Q: What does detailed balance with unit sticking on RPBE//rev-vdW-DF2 give for adsorbed AlBr$_{2}$I on the Al-terminated γ-TiAl(110) surface (remark: the same calculation in rev-vdW-DF2 missed its lab check on binding energies)?
A: The log10 of the desorption rate constant in s⁻¹ at 200 °C is 4.5, the log10 of the desorption rate constant in s⁻¹ at 300 °C is 6.7 and the log10 of the desorption rate constant in s⁻¹ at 400 °C is 8.2.

Q: What does detailed balance with unit sticking on optB88-vdW//rev-vdW-DF2 give for Si-terminated PtSi(011) with adsorbed cyclo[C(CH$_{3}$)CH$_{2}$CH$_{2}$CH$_{2}$CH] (axes b < a < c) (remark: the same calculation in rev-vdW-DF2 missed its lab check on binding energies)?
A: The log10 of the desorption rate constant in s⁻¹ at 200 °C is -0.1, the log10 of the desorption rate constant in s⁻¹ at 300 °C is 3.1 and the log10 of the desorption rate constant in s⁻¹ at 400 °C is 5.3.

Q: What does detailed balance with unit sticking on rev-vdW-DF2 give for Ru(C6H6)(chd) adsorbed on Ru(10-11) (chd: 1,3-cyclohexadiene) (remark: this method missed its lab check on binding energies)?
A: The log10 of the desorption rate constant in s⁻¹ at 200 °C is -2.5, the log10 of the desorption rate constant in s⁻¹ at 300 °C is 1.1 and the log10 of the desorption rate constant in s⁻¹ at 400 °C is 3.5.

Task: estimate the detailed balance with unit sticking on optB88-vdW//rev-vdW-DF2 result for Al(CH$_{3}$)$_{3}$_ads on molybdenum (110) (remark: the same calculation in rev-vdW-DF2 missed its lab check on binding energies; some starts fell apart, so it may be short-lived).
Answer: log10 of the desorption rate constant in s⁻¹ at 200 °C 0.4, log10 of the desorption rate constant in s⁻¹ at 300 °C 3.7 and log10 of the desorption rate constant in s⁻¹ at 400 °C 6.0

Task: estimate the detailed balance with unit sticking on rev-vdW-DF2 result for AlH$_{3}$(N(CH$_{3}$)$_{3}$) on W(110) (remark: this method missed its lab check on binding energies).
Answer: log10 of the desorption rate constant in s⁻¹ at 200 °C -22.2, log10 of the desorption rate constant in s⁻¹ at 300 °C -15.3 and log10 of the desorption rate constant in s⁻¹ at 400 °C -10.5

Q: What does detailed balance with unit sticking on r2SCAN+rVV10//rev-vdW-DF2 give for F atom adsorbed on the N/Ti-terminated (100) surface of TiN (remark: the same calculation in rev-vdW-DF2 missed its lab check on binding energies)?
A: The log10 of the desorption rate constant in s⁻¹ at 200 °C is -43.9, the log10 of the desorption rate constant in s⁻¹ at 300 °C is -33.7 and the log10 of the desorption rate constant in s⁻¹ at 400 °C is -26.6.

Q: What does detailed balance with unit sticking on optB88-vdW//rev-vdW-DF2 give for CO adsorbed on Co/Si-terminated CoSi(100) (remark: the same calculation in rev-vdW-DF2 missed its lab check on binding energies)?
A: The log10 of the desorption rate constant in s⁻¹ at 200 °C is -5.2, the log10 of the desorption rate constant in s⁻¹ at 300 °C is -1.6 and the log10 of the desorption rate constant in s⁻¹ at 400 °C is 0.9.

Task: estimate the detailed balance with unit sticking on r2SCAN+rVV10//rev-vdW-DF2 result for I adatom on the Al-terminated (110) surface of Al$_{3}$Ta (remark: the same calculation in rev-vdW-DF2 missed its lab check on binding energies).
Answer: log10 of the desorption rate constant in s⁻¹ at 200 °C -16.7, log10 of the desorption rate constant in s⁻¹ at 300 °C -11.4 and log10 of the desorption rate constant in s⁻¹ at 400 °C -7.7

Task: estimate the detailed balance with unit sticking on RPBE//rev-vdW-DF2 result for NH$_{3}$_ads on rhodium (211) (remark: the same calculation in rev-vdW-DF2 missed its lab check on binding energies).
Answer: log10 of the desorption rate constant in s⁻¹ at 200 °C 8.3, log10 of the desorption rate constant in s⁻¹ at 300 °C 9.3 and log10 of the desorption rate constant in s⁻¹ at 400 °C 10.1

Task: estimate the detailed balance with unit sticking on r2SCAN+rVV10//rev-vdW-DF2 result for CH$_{3}$NH$_{2}$ on Al/Ni-terminated NiAl(110) (remark: the same calculation in rev-vdW-DF2 missed its lab check on binding energies).
Answer: log10 of the desorption rate constant in s⁻¹ at 200 °C 4.8, log10 of the desorption rate constant in s⁻¹ at 300 °C 6.8 and log10 of the desorption rate constant in s⁻¹ at 400 °C 8.1

Task: estimate the detailed balance with unit sticking on optB88-vdW//rev-vdW-DF2 result for SiO adsorbed on Al-terminated θ-CuAl2(001) (remark: the same calculation in rev-vdW-DF2 missed its lab check on binding energies).
Answer: log10 of the desorption rate constant in s⁻¹ at 200 °C -10.7, log10 of the desorption rate constant in s⁻¹ at 300 °C -6.0 and log10 of the desorption rate constant in s⁻¹ at 400 °C -2.6

Task: estimate the detailed balance with unit sticking on rev-vdW-DF2 result for atomic Zn on Ir(111) (remark: this method missed its lab check on binding energies).
Answer: log10 of the desorption rate constant in s⁻¹ at 200 °C -4.1, log10 of the desorption rate constant in s⁻¹ at 300 °C -1.0 and log10 of the desorption rate constant in s⁻¹ at 400 °C 1.2

Task: estimate the detailed balance with unit sticking on rev-vdW-DF2 result for BH$_{3}$_ads on nickel (111) (remark: this method missed its lab check on binding energies).
Answer: log10 of the desorption rate constant in s⁻¹ at 200 °C -7.4, log10 of the desorption rate constant in s⁻¹ at 300 °C -3.2 and log10 of the desorption rate constant in s⁻¹ at 400 °C -0.3

Q: What does detailed balance with unit sticking on rev-vdW-DF2 give for Ti(CH3CH(CH3)O)4 adsorbed on Si-terminated C54-TiSi2(111) (remark: this method missed its lab check on binding energies)?
A: The log10 of the desorption rate constant in s⁻¹ at 200 °C is 2.6, the log10 of the desorption rate constant in s⁻¹ at 300 °C is 5.8 and the log10 of the desorption rate constant in s⁻¹ at 400 °C is 8.1.

Q: What does detailed balance with unit sticking on RPBE//rev-vdW-DF2 give for MoI$_{4}$/MoSi$_{2}$(110) (tetragonal phase, Mo/Si-terminated) (remark: the same calculation in rev-vdW-DF2 missed its lab check on binding energies)?
A: The log10 of the desorption rate constant in s⁻¹ at 200 °C is -20.8, the log10 of the desorption rate constant in s⁻¹ at 300 °C is -13.9 and the log10 of the desorption rate constant in s⁻¹ at 400 °C is -9.1.

Task: estimate the detailed balance with unit sticking on rev-vdW-DF2 result for cyclo[CH(SiI3)CHCHCHCH] adsorbed on Ni/Si-terminated NiSi(111) (remark: this method missed its lab check on binding energies).
Answer: log10 of the desorption rate constant in s⁻¹ at 200 °C -1.7, log10 of the desorption rate constant in s⁻¹ at 300 °C 2.1 and log10 of the desorption rate constant in s⁻¹ at 400 °C 4.8

Task: estimate the detailed balance with unit sticking on rev-vdW-DF2 result for HF on Si/Ti-terminated Ti$_{5}$Si$_{3}$(0001) (remark: this method missed its lab check on binding energies; the program warned about an electronic state).
Answer: log10 of the desorption rate constant in s⁻¹ at 200 °C 9.1, log10 of the desorption rate constant in s⁻¹ at 300 °C 10.0 and log10 of the desorption rate constant in s⁻¹ at 400 °C 10.7

Task: estimate the detailed balance with unit sticking on RPBE//rev-vdW-DF2 result for AlH(CH$_{3}$)F on Al/Ir-terminated IrAl(110) (remark: the same calculation in rev-vdW-DF2 missed its lab check on binding energies; a bond is so stretched that an adsorbate may be little more than its pieces).
Answer: log10 of the desorption rate constant in s⁻¹ at 200 °C -8.2, log10 of the desorption rate constant in s⁻¹ at 300 °C -3.8 and log10 of the desorption rate constant in s⁻¹ at 400 °C -0.6

Q: What does detailed balance with unit sticking on rev-vdW-DF2 give for SiCl$_{3}$N(CH$_{3}$)$_{2}$ adsorbed on Ru/Si-terminated CsCl-type RuSi(110) (remark: this method missed its lab check on binding energies)?
A: The log10 of the desorption rate constant in s⁻¹ at 200 °C is 10.2, the log10 of the desorption rate constant in s⁻¹ at 300 °C is 11.4 and the log10 of the desorption rate constant in s⁻¹ at 400 °C is 12.2.

Task: estimate the detailed balance with unit sticking on optB88-vdW//rev-vdW-DF2 result for the cyclo-CH$_{2}$CH$_{2}$CH$_{2}$CH$_{2}$CH$_{2}$ adsorption structure on Cu(111) (remark: the same calculation in rev-vdW-DF2 missed its lab check on binding energies).
Answer: log10 of the desorption rate constant in s⁻¹ at 200 °C 10.0, log10 of the desorption rate constant in s⁻¹ at 300 °C 10.9 and log10 of the desorption rate constant in s⁻¹ at 400 °C 11.5

Task: estimate the detailed balance with unit sticking on rev-vdW-DF2 result for Al(CH$_{3}$)$_{3}$ on Al/Sc-terminated Al$_{3}$Sc(111) (remark: this method missed its lab check on binding energies).
Answer: log10 of the desorption rate constant in s⁻¹ at 200 °C 6.8, log10 of the desorption rate constant in s⁻¹ at 300 °C 8.6 and log10 of the desorption rate constant in s⁻¹ at 400 °C 9.9

Task: estimate the detailed balance with unit sticking on optB88-vdW//rev-vdW-DF2 result for Co(acac)2 adsorbed on Al/Co-terminated CoAl(110) (acac: acetylacetonate) (remark: the same calculation in rev-vdW-DF2 missed its lab check on binding energies).
Answer: log10 of the desorption rate constant in s⁻¹ at 200 °C -5.3, log10 of the desorption rate constant in s⁻¹ at 300 °C -0.5 and log10 of the desorption rate constant in s⁻¹ at 400 °C 2.8

Q: What does detailed balance with unit sticking on optB88-vdW//rev-vdW-DF2 give for Cl atom adsorbed on the Al/Rh-terminated (110) surface of RhAl (remark: the same calculation in rev-vdW-DF2 missed its lab check on binding energies)?
A: The log10 of the desorption rate constant in s⁻¹ at 200 °C is -22.6, the log10 of the desorption rate constant in s⁻¹ at 300 °C is -16.2 and the log10 of the desorption rate constant in s⁻¹ at 400 °C is -11.7.

Task: estimate the detailed balance with unit sticking on RPBE//rev-vdW-DF2 result for adsorbed MoOCl$_{3}$ on β-phase Mo$_{2}$N(001) with a mixed Mo–N termination (remark: the same calculation in rev-vdW-DF2 missed its lab check on binding energies).
Answer: log10 of the desorption rate constant in s⁻¹ at 200 °C -18.2, log10 of the desorption rate constant in s⁻¹ at 300 °C -11.6 and log10 of the desorption rate constant in s⁻¹ at 400 °C -6.9

Q: What does detailed balance with unit sticking on optB88-vdW//rev-vdW-DF2 give for IrF$_{6}$* on Si-terminated IrSi(011) (setting with b < a < c) (remark: the same calculation in rev-vdW-DF2 missed its lab check on binding energies)?
A: The log10 of the desorption rate constant in s⁻¹ at 200 °C is -32.4, the log10 of the desorption rate constant in s⁻¹ at 300 °C is -24.0 and the log10 of the desorption rate constant in s⁻¹ at 400 °C is -18.2.

Task: estimate the detailed balance with unit sticking on optB88-vdW//rev-vdW-DF2 result for CH$_{3}$C(CH$_{3}$)NH on Si-terminated Mo$_{3}$Si(110) (remark: the same calculation in rev-vdW-DF2 missed its lab check on binding energies).
Answer: log10 of the desorption rate constant in s⁻¹ at 200 °C 4.7, log10 of the desorption rate constant in s⁻¹ at 300 °C 7.1 and log10 of the desorption rate constant in s⁻¹ at 400 °C 8.8

Q: What does detailed balance with unit sticking on r2SCAN+rVV10//rev-vdW-DF2 give for CH$_{3}$CH$_{2}$CH$_{3}$ adsorbed on Si-terminated t-WSi$_{2}$(112) (remark: the same calculation in rev-vdW-DF2 missed its lab check on binding energies)?
A: The log10 of the desorption rate constant in s⁻¹ at 200 °C is 12.0, the log10 of the desorption rate constant in s⁻¹ at 300 °C is 12.4 and the log10 of the desorption rate constant in s⁻¹ at 400 °C is 12.6.

Task: estimate the detailed balance with unit sticking on RPBE//rev-vdW-DF2 result for CH$_{3}$CCH on Si-terminated NbSi$_{2}$(10$\bar{1}$2) (remark: the same calculation in rev-vdW-DF2 missed its lab check on binding energies).
Answer: log10 of the desorption rate constant in s⁻¹ at 200 °C -0.3, log10 of the desorption rate constant in s⁻¹ at 300 °C 2.8 and log10 of the desorption rate constant in s⁻¹ at 400 °C 5.0

Q: What does detailed balance with unit sticking on optB88-vdW//rev-vdW-DF2 give for HfCl4 adsorbed on Si-terminated HfSi(210) (axes b < c < a) (remark: the same calculation in rev-vdW-DF2 missed its lab check on binding energies)?
A: The log10 of the desorption rate constant in s⁻¹ at 200 °C is -10.5, the log10 of the desorption rate constant in s⁻¹ at 300 °C is -5.6 and the log10 of the desorption rate constant in s⁻¹ at 400 °C is -2.3.

Q: What does detailed balance with unit sticking on r2SCAN+rVV10//rev-vdW-DF2 give for H$_{2}$ on Co/Si-terminated CoSi$_{2}$(110) (remark: the same calculation in rev-vdW-DF2 missed its lab check on binding energies)?
A: The log10 of the desorption rate constant in s⁻¹ at 200 °C is 9.9, the log10 of the desorption rate constant in s⁻¹ at 300 °C is 10.7 and the log10 of the desorption rate constant in s⁻¹ at 400 °C is 11.2.

Task: estimate the detailed balance with unit sticking on r2SCAN+rVV10//rev-vdW-DF2 result for RuH$_{2}$(PF$_{3}$)$_{4}$ on Al-terminated RuAl(100) (remark: the same calculation in rev-vdW-DF2 missed its lab check on binding energies; some starts fell apart, so it may be short-lived).
Answer: log10 of the desorption rate constant in s⁻¹ at 200 °C 10.8, log10 of the desorption rate constant in s⁻¹ at 300 °C 12.0 and log10 of the desorption rate constant in s⁻¹ at 400 °C 12.8